Calculated properties

crystal	space group	case	functional	remark	result
Nb2CuAl	No. 47	-	DFT-PBEsol	doubtful	avg. Fermi velocity vF 3.555 10⁵ m/s
L12 ScAl3	No. 221	-	DFT (LDA)	doubtful	avg. Fermi velocity vF 7.643 10⁵ m/s
AuCrS2	No. 166	-	DFT-PBE	not the ground state	avg. Fermi velocity vF 2.793 10⁵ m/s; maximum atom-resolved spin moment 2.906 μB
ZrNbN2	P4/mmm	-	DFT-r2SCAN	doubtful	avg. Fermi velocity vF 8.182 10⁵ m/s
MgAg	No. 166	-4.5% isotropic strain within the (0001) plane	DFT (LDA)	doubtful	avg. Fermi velocity vF 10.67 10⁵ m/s
1T-VS2	-	in the CrS2 lattice	r2SCAN+rVV10	-	avg. Fermi velocity vF 1.498 10⁵ m/s; maximum atom-resolved spin moment 1.139 μB
Nb2CN	P4/mmm	+2.25% shear strain between [110] and [001]	DFT-PBE	-	avg. Fermi velocity vF 7.885 10⁵ m/s; total energy per atom referenced to zero strain 2.395 meV per atom; τ_shear 3.064 GPa
Cd	No. 225	-	DFT-r2SCAN	doubtful	avg. Fermi velocity vF 15.03 10⁵ m/s
Co2PBr	P-6m2	-0.5% biaxial strain in the (0001) plane	DFT-PBE	-	avg. Fermi velocity vF 2.089 10⁵ m/s; total energy per atom referenced to zero strain 0.518 meV per atom; average in-plane stress (tensile positive) -1.123 GPa
LuPd3	No. 221	-	DFT-PBE	-	avg. Fermi velocity vF 4.089 10⁵ m/s; isotropically averaged Drude plasma energy 4.743 eV; ρ × λ (directional average) 12.74 10⁻¹⁶ Ω m²
MnFeTe2	No. 164	uniaxial ε_[0001] = +1%, ε⊥ = 0	DFT-PBE	-	avg. Fermi velocity vF 3.562 10⁵ m/s; maximum atom-resolved spin moment 3.567 μB
Ni2SeS	No. 187	+3.6% [1-100]/[0001] shear strain	DFT (LDA)	-	avg. Fermi velocity vF 3.926 10⁵ m/s; total energy per atom referenced to zero strain 0.192 meV per atom; τ_shear 0.185 GPa
MnCoPtNi	No. 47	-	DFT-PBE	doubtful	avg. Fermi velocity vF 2.619 10⁵ m/s
CdO	No. 129	-	rVV10	-	avg. Fermi velocity vF 2.333 10⁵ m/s
CaSn	No. 63	+1% uniaxial deformation along [001]	WC	doubtful	avg. Fermi velocity vF 4.138 10⁵ m/s
4H-Ag	-	+1.5% [0001]/[11-20] shear strain	DFT-PBE	-	avg. Fermi velocity vF 13.37 10⁵ m/s; total energy per atom referenced to zero strain 0.236 meV per atom; τ_shear 0.268 GPa